DFT results

crystal; case; theory; remark; result
fluorinated wurtzite ZnO(10-10) (F coverage 11.9 nm⁻²); F atom (bonded to 2 Zn of the surface) of reacted F2 (split into 2 × F (on Zn)), areal coverage of 0.75 per square nanometer; r²SCAN ΔSCF on r²SCAN+rVV10 geometries; "its lab check passed, but had no case like this; the surface is metastable, as it has a lower form; other products may be lower"; F 1s BE (vs. E_vac of the adsorbate-free surface, one-point calibration to experiment) 691.44 eV
clean anatase TiO2(101) surface; "F atom (in C4F6; bonded to C, and to Ti of the surface; F-C 1.38 Å, F-surface Ti 2.46 Å) of reacted hexafluorobutadiene (rearranged), areal coverage of 0.86 per square nanometer"; HSE06 ΔSCF on r²SCAN+rVV10 geometries; "its lab check passed, but had no case like this; other products may be lower"; F 1s BE (vs. E_vac of the adsorbate-free surface, one-point calibration to experiment) 693.50 eV
ZrO2(-111) (monoclinic, hydroxylated, bridging OH at 4.5 nm⁻²); "F atom (bonded to C; one of 2 alike) of intact adsorbed hexafluorobutadiene, areal coverage of 0.75 per square nanometer"; r²SCAN ΔSCF on r²SCAN+rVV10 geometries; its lab check passed, but had no case like this; F 1s BE (vs. E_vac of the adsorbate-free surface, one-point calibration to experiment) 693.08 eV
hydroxylated α-Al2O3 (0001) facet with bridge-bonded OH at a surface concentration of 15.3/nm²; "F atom (in F4W; bonded to W; one of 4 alike) of the adsorbed product of the step O-H* + O-WF5* → (O)2WF4* + HF (earlier: WF6 binds at O-H and loses F as HF), areal coverage of 0.73 per square nanometer"; PBEsol ΔSCF on r²SCAN+rVV10 geometries; "its lab check passed, but had no case like this; the product may have lower forms"; F 1s BE (vs. E_vac of the adsorbate-free surface, one-point calibration to experiment) 688.82 eV
silanol-terminated SiO2 (α-cristobalite, (101) face) with 4.9 single ≡Si–OH sites per nm²; "F atom (in F4W; bonded to W; accepting an H bond from O; one of 2 alike) of the adsorbed product of the step O-H* + O-WF5* → (O)2WF4* + HF (earlier: WF6 binds at O-H and loses F as HF), areal coverage of 0.61 per square nanometer"; r²SCAN ΔSCF on r²SCAN+rVV10 geometries; "its lab check passed, but had no case like this; the product may have lower forms; less sure, as electrons probably drifted into a level that the hole pulls down"; F 1s BE (vs. E_vac of the adsorbate-free surface, one-point calibration to experiment) 691.90 eV
hydroxylated β-Ga2O3(010) (5.8 terminal OH/nm², 5.8 bridging OH/nm²); "F atom (bonded to Ga of the surface; accepting an H bond from O) of reacted HF (split into F (on Ga) and H2O (with OH from the slab, with no bond to the surface)), areal coverage of 0.73 per square nanometer"; r²SCAN ΔSCF on r²SCAN+rVV10 geometries; "its lab check passed, but had no case like this; other products may be lower"; F 1s BE (vs. E_vac of the adsorbate-free surface, one-point calibration to experiment) 689.39 eV
silicon (100) surface in the 2×1 reconstruction with one fluorine atom bonded to each dimer atom; "surface F atom (bonded to Si, and to Zr of the adsorbate; 0.1 Å above the adsorbate-free surface's top heavy atom) beside intact adsorbed Zr(NMe2)4, areal coverage of 0.85 per square nanometer"; HSE06 ΔSCF on r²SCAN+rVV10 geometries; "its lab check passed, but had no case like this; at best metastable, as a reacted form is lower"; F 1s BE (vs. E_vac of the adsorbate-free surface, one-point calibration to experiment) 690.49 eV
clean NiSi(010) (Pnma setting, b the shortest axis); F atom (bonded to Si of the surface) of reacted TaF5 (split into F4Ta (on Si) and F (on Si)), areal coverage of 0.89 per square nanometer; RPBE ΔSCF on r²SCAN+rVV10 geometries; "its lab check passed, but had no case like this; the thin slab distorts; the surface is metastable, as it has a lower form; other products may be lower"; EB(F 1s) (EF = 0, calibrated to one experimental line) 685.05 eV